Calculated properties

When CuNbO3 (C2/m) is calculated with GGA-PBE, the atomic volume is 15.7 Å³/atom.

We ran GFN1-xTB (tight binding) on Si2CGe (R3m) (+0.75% uniaxial strain along [11-20]) and found that its atomic volume is 16.7 Å³/atom.

When SnMgO2 (tin magnesium oxide) (P4mm) (at 4 GPa) is calculated with RPBE+D3, the atomic volume is 15.4 Å³/atom.

When FeSi (iron silicide) (P6_3/mmc) (started as NiAs type) is calculated with GGA-PBEsol, the atomic volume is 11.1 Å³/atom.

We ran DFT-LDA on ordered Si0.25Ge0.75 (P3m1) (+1.5% biaxial strain in the (0001) plane) and found that its atomic volume is 22.0 Å³/atom.

We ran GGA-PBE on PbGeC2 (P-4m2) (-2% uniaxial strain along [110]) and found that its atomic volume is 15.4 Å³/atom.

We ran GGA-PBE on ordered ZnS0.25Se0.25Te0.5 (P3m1) and found that its atomic volume is 25.9 Å³/atom.

When ordered TiTa0.5Nb0.5Ru2 (P4/mmm) (-1% uniaxial strain along [110]) is calculated with GGA-PBE, the atomic volume is 15.3 Å³/atom.

We ran PET-MAD-S 1.6 (machine-learned potential) on Zr10Al6O (zirconium aluminum oxide) (P-31m) (-2.4% biaxial strain in the (11-20) plane) and found that its atomic volume is 18.9 Å³/atom.

We ran r²SCAN on Sn5SiGe6 (P31m) (+2% biaxial strain in the (0001) plane) and found that its atomic volume is 28.2 Å³/atom.

We ran TPSS on CdHg2Zn3O6 (cadmium mercury zinc oxide) (Cm) and found that its atomic volume is 14.5 Å³/atom.

When ordered GaP0.5As0.5 (P3m1) is calculated with GGA-PBEsol, the atomic volume is 21.3 Å³/atom.